formula	space group	method	computed Eg^dir [eV]
Mg2S3SeZn2	P3m1	HSE06+D3(BJ)	3.237
2H-copper indium oxide	-	DFT-HSE06	2.650